Computed values

When a C atom (in C8H23HfN4; bonded to 3 H and N; C-N 1.47 Å; one of 2 alike) of the adsorbed product of the step O-Hf(NEtMe)3* + Me2NNH2 → O-Hf(NEtMe)2(NHNMe2)* + HNEtMe (earlier: Hf(NEtMe)4 binds at O-H and loses NEtMe as HNEtMe) on OH-terminated α-cristobalite SiO$_{2}$(101) bearing 4.9 single Si–OH groups per square nanometer (coverage 0.61 × 10¹⁴ cm⁻²) is calculated with r2SCAN ΔSCF on r2SCAN+rVV10 geometries (remark: its lab check passed, but had no case like this; the product may have lower forms), the C 1s binding energy (referenced to the vacuum level of the adsorbate-free surface, calibrated to one measured line) is 291.21 eV.
When a C atom (bonded to O and Ru, and to 3 Ru of the surface; one of 2 alike) of intact adsorbed RuCpEt(CO)2 on Ru(0001) slab with an ordered (2×2) overlayer of O adatoms in threefold hcp positions (¼ monolayer) (coverage 0.99 × 10¹⁴ cm⁻²) is calculated with RPBE ΔSCF on r2SCAN+rVV10 geometries (remark: its lab check passed, but had no case like this; at best metastable, as a reacted form is lower), the Fermi-referenced C 1s XPS binding energy calibrated to a single measured peak is 285.46 eV.
When a C atom (in C5H5Ru; bonded to H, 2 C and Ru; one of 5 alike) of the adsorbed product of the step O-H* + RuCp2 → O-Ru(C5H5)* + CpH on hydroxylated monoclinic HfO2(-111), with 2.3 terminal OH and 2.3 bridging OH per nm² (coverage 0.76 per nm²) is calculated with PBEsol ΔSCF on r2SCAN+rVV10 geometries (remark: its lab check passed, but had no case like this; the product may have lower forms), the C 1s binding energy (referenced to the vacuum level of the adsorbate-free surface, calibrated to one measured line) is 290.06 eV.
When a C atom (in CH3; bonded to 3 H, and to 3 Mo of the surface) of the adsorbed product of the step AlMe3 → AlMe2* + Me* on bare Mo(110) (coverage 0.89 per nm²) is calculated with PBEsol ΔSCF on r2SCAN+rVV10 geometries (remark: its lab check passed, but had no case like this; the product may have lower forms), the Fermi-referenced C 1s XPS binding energy calibrated to a single measured peak is 284.35 eV.
When a C atom (bonded to 3 H and C) of intact adsorbed acetic acid on clean α-Al$_{2}$O$_{3}$(0001) slab (coverage 0.73 × 10¹⁴ cm⁻²) is calculated with HSE06 ΔSCF on r2SCAN+rVV10 geometries (remark: at best metastable, as a reacted form is lower), the C 1s binding energy (referenced to the vacuum level of the adsorbate-free surface, calibrated to one measured line) is 291.26 eV.